First-principles data

monoclinic ZrO2 [P21/c], Zr self-interstitial, charge -1, spin 1/2, about C1 symmetry, nucleus: O with 5 Zr at 2.12 to 2.34 Å, 4.71 Å from the atom with the most spin by DD-PBE0 on HSE06 geometries → isotropic hyperfine parameter a for ¹⁷O -14.5 MHz, axial component of the ¹⁷O hyperfine tensor, (A∥ − A_iso)/2 -1.24 MHz, ¹⁷O quadrupolar coupling constant C_Q 1.44 MHz, atomic spin population (Voronoi partitioning) 0.006 electrons
amorphous In-Ga-Zn oxide (In:Ga:Zn = 3:1:2), Zn atom (bonded to 4 O; 3.54 Å from the defect) at an O vacancy holding one H (charge +1; as H on metal; the missing O was bonded to 2 In, 1 Ga and 1 Zn; nearest metals Zn at 2.0 Å, In at 2.1 Å, Ga at 2.3 Å, In at 2.5 Å and Zn at 3.2 Å) by DFT-r2SCAN (remark: such values missed their lab check; a learned potential made the glass) → C_Q (e²qQ/h) of ⁶⁷Zn 24.4 MHz, electric field gradient asymmetry parameter 0.86
interstitial H in a non-crystalline In-Ga-Zn mixed oxide (In:Ga:Zn = 2:1:3 by moles of metal) by DFT-HSE06 (remark: a learned potential made the glass; not checked against measurements; in r2SCAN it would probably ionise first at some sites) → σ(E_a,min) over sites for a single metal-to-metal H hop, q = -1 0.27 eV
Ga2Br6(s), molecular crystal, space group P21/c, 2 formula units per primitive cell by rev-vdW-DF2 → volumetric mass density 3.990 g/cm³, lattice parameter (unique axis) 5.556 Å, Γ-point frequency of the lowest optical branch 24 cm-1
gas-phase reaction Ge(NiPr2)4 → GeH(NiPr2)3 + iPrN=CMe2 by ωB97M-V//PBE0-D3(BJ) (remark: not checked against measurements) → enthalpy of reaction at 298 K 17.9 kJ/mol, ΔG (298 K, 1 bar) -56 kJ/mol, ΔG (500 K, 1 bar) -104 kJ/mol, ΔG (700 K, 1 bar) -151 kJ/mol
α-Al2O3, Al-vacancy-assisted migration of Al-site Si, path: the lowest for long-range travel within one plane, charge -2 by DFT-r2SCAN (remark: not checked against measurements) → activation energy for migration 2.26 eV, migration volume (positive if pressure raises the barrier) 4.5 Å^3, strain derivative of the migration barrier for biaxial strain in the (001) plane (tensile positive) -76 meV/%, minimum strain derivative of the migration barrier over orientations, uniaxial stress along [100] (tensile strain positive) -95 meV/%, maximum strain derivative of the migration barrier over orientations, uniaxial stress along [100] (tensile strain positive) 36 meV/%
gas-phase dissociative electron attachment e⁻ + AlMe(SMe) → Al(SMe)⁻ + CH3 by CCSD(T)//ωB97X-D3(BJ) (remark: not checked against measurements) → thermodynamic threshold energy at 0 K 1.31 eV
amorphous oxide of In and Zn in the atomic ratio 2:1, O atom (bonded to 4 In at 2.19 to 2.22 Å), defect-free, quenched sample 2 by DFT-r2SCAN (remark: such values missed their lab check; a learned potential made the glass) → oxygen-17 quadrupolar coupling C_Q -1.81 MHz, electric field gradient asymmetry parameter 0.64